compound; space group; system; theory; result
KAlO2; Pbca; -; HSE06 hybrid DFT; "calculated least direct gap 5.79 eV; density 2.83 g/cm³; energy above competing phases -146 meV/atom"
Y3Cu2Ga; Cmcm; -; r2SCAN meta-GGA; "energy above competing phases 37 meV/atom; states at Fermi level 0.72 per eV per atom"
MgSnP2(110) slab; I-42d, No. 122; -; r2SCAN meta-GGA; ionization potential 5.67 eV
PbZrO3; Pbam; interstitial Si; r2SCAN meta-GGA; "volume that one added Si atom takes up 25.3 Å³; change of the cell's net moment with one Si atom added 0.00 μB"